Calculated properties

With binary-encounter-Bethe (BEB) theory on G0W0 levels//ωB97X-D3(BJ), we obtain for gaseous RhCl(NH2) (name: amidochlororhodium) (remark: not checked against measurements; a ground state's spin is unsure) a maximum total EI cross section of 13.1 Å² and an electron energy at which the ionization cross section peaks of 74 eV. Calculations on gaseous Cd(OH) (name: hydroxocadmium) with binary-encounter-Bethe (BEB) theory on Hartree-Fock orbitals with an ωB97M-V threshold (remark: this method missed its lab check) yield a maximum total EI cross section of 6.23 Å². With binary-encounter-Bethe (BEB) theory on Hartree-Fock orbitals with an ωB97M-V threshold, we obtain for gaseous SnClI2 (name: chlorodiiodotin) (remark: this method missed its lab check) a maximum total EI cross section of 16.9 Å². With binary-encounter-Bethe (BEB) theory on Hartree-Fock orbitals with an ωB97M-V threshold, we obtain for gaseous Si(OMe)3(acac) (name: (acetylacetonato)trimethoxysilane) (remark: this method missed its lab check) a maximum total EI cross section of 28.5 Å². With binary-encounter-Bethe (BEB) theory on G0W0 levels//ωB97X-D3(BJ), we obtain for gaseous As(OMe)3 (name: trimethoxyarsine) (remark: this method missed its lab check) a maximum total EI cross section of 17.9 Å². Calculations on gaseous Si(allyl)(OMe)3 (name: (allyl)trimethoxysilane) with binary-encounter-Bethe (BEB) theory on Hartree-Fock orbitals with an ωB97M-V threshold (remark: this method missed its lab check) yield a maximum total EI cross section of 22.0 Å². Calculations on gaseous Ti(NMe2) (name: (dimethylamido)titanium) with binary-encounter-Bethe (BEB) theory on G0W0 levels//ωB97X-D3(BJ) (remark: not checked against measurements; a ground state's spin is unsure) yield a maximum total EI cross section of 14.5 Å² and an electron energy at which the ionization cross section peaks of 67 eV. Calculations on gaseous Ni(MeCp)(allyl) (name: (allyl)(methylcyclopentadienyl)nickel) with binary-encounter-Bethe (BEB) theory on G0W0 levels//ωB97X-D3(BJ) (remark: not checked against measurements) yield a maximum total EI cross section of 27.5 Å² and an electron energy at which the ionization cross section peaks of 78 eV. Calculations on gaseous AlCpMe2 (name: (cyclopentadienyl)dimethylaluminium) with binary-encounter-Bethe (BEB) theory on Hartree-Fock orbitals with an ωB97M-V threshold (remark: this method missed its lab check) yield a maximum total EI cross section of 19.7 Å². With binary-encounter-Bethe (BEB) theory on G0W0 levels//ωB97X-D3(BJ), we obtain for gaseous MoF5Cl (name: chloropentafluoromolybdenum) (remark: not checked against measurements) a maximum total EI cross section of 12.7 Å² and an electron energy at which the ionization cross section peaks of 105 eV. Calculations on gaseous Hf(vinyl)Cl3 (name: trichloro(vinyl)hafnium) with binary-encounter-Bethe (BEB) theory on G0W0 levels//ωB97X-D3(BJ) (remark: not checked against measurements) yield a maximum total EI cross section of 19.3 Å² and an electron energy at which the ionization cross section peaks of 70 eV. Calculations on gaseous ReF2 (name: rhenium difluoride) with binary-encounter-Bethe (BEB) theory on G0W0 levels//ωB97X-D3(BJ) (remark: not checked against measurements) yield a maximum total EI cross section of 7.98 Å² and an electron energy at which the ionization cross section peaks of 92 eV. Calculations on gaseous OsOCl2 (name: dichlorooxoosmium) with binary-encounter-Bethe (BEB) theory on G0W0 levels//ωB97X-D3(BJ) (remark: not checked against measurements) yield a maximum total EI cross section of 13.6 Å² and an electron energy at which the ionization cross section peaks of 74 eV. With binary-encounter-Bethe (BEB) theory on Hartree-Fock orbitals with an ωB97M-V threshold, we obtain for gaseous PCl2(NHtBu) (name: (tert-butylamino)dichlorophosphine) (remark: this method missed its lab check) a maximum total EI cross section of 21.3 Å². Calculations on gaseous ZnCl2(PH3) (name: dichloro(phosphine)zinc) with binary-encounter-Bethe (BEB) theory on G0W0 levels//ωB97X-D3(BJ) (remark: this method missed its lab check) yield a maximum total EI cross section of 14.6 Å². With binary-encounter-Bethe (BEB) theory on G0W0 levels//ωB97X-D3(BJ), we obtain for gaseous Fe(OAc)2 (name: bis(acetato)iron) (remark: not checked against measurements) a maximum total EI cross section of 18.8 Å² and an electron energy at which the ionization cross section peaks of 93 eV. With binary-encounter-Bethe (BEB) theory on G0W0 levels//ωB97X-D3(BJ), we obtain for gaseous Y(OH)3 (name: trihydroxoyttrium) (remark: not checked against measurements) a maximum total EI cross section of 11.2 Å² and an electron energy at which the ionization cross section peaks of 86 eV. With binary-encounter-Bethe (BEB) theory on G0W0 levels//ωB97X-D3(BJ), we obtain for gaseous SiMeI3 (name: triiodo(methyl)silane) (remark: this method missed its lab check) a maximum total EI cross section of 22.9 Å². With binary-encounter-Bethe (BEB) theory on G0W0 levels//ωB97X-D3(BJ), we obtain for gaseous AsH (name: arsenic monohydride) (remark: this method missed its lab check) a maximum total EI cross section of 4.83 Å². Calculations on gaseous AgO (name: silver monoxide) with binary-encounter-Bethe (BEB) theory on G0W0 levels//ωB97X-D3(BJ) (remark: not checked against measurements) yield a maximum total EI cross section of 7.74 Å² and an electron energy at which the ionization cross section peaks of 88 eV. Calculations on gaseous MoCp2(NH2)2 (name: diamidobis(cyclopentadienyl)molybdenum) with binary-encounter-Bethe (BEB) theory on G0W0 levels//ωB97X-D3(BJ) (remark: not checked against measurements) yield a maximum total EI cross section of 38.6 Å² and an electron energy at which the ionization cross section peaks of 70 eV. Calculations on gaseous PH2(iPr) (name: isopropylphosphine) with binary-encounter-Bethe (BEB) theory on Hartree-Fock orbitals with an ωB97M-V threshold (remark: this method missed its lab check) yield a maximum total EI cross section of 12.4 Å². With binary-encounter-Bethe (BEB) theory on G0W0 levels//ωB97X-D3(BJ), we obtain for gaseous TiCpMe2 (name: (cyclopentadienyl)dimethyltitanium) (remark: not checked against measurements) a maximum total EI cross section of 23.3 Å² and an electron energy at which the ionization cross section peaks of 71 eV. With binary-encounter-Bethe (BEB) theory on G0W0 levels//ωB97X-D3(BJ), we obtain for gaseous CuF(dmap) (name: (1-dimethylamino-2-propoxo)fluorocopper) (remark: not checked against measurements) a maximum total EI cross section of 21.2 Å² and an electron energy at which the ionization cross section peaks of 94 eV.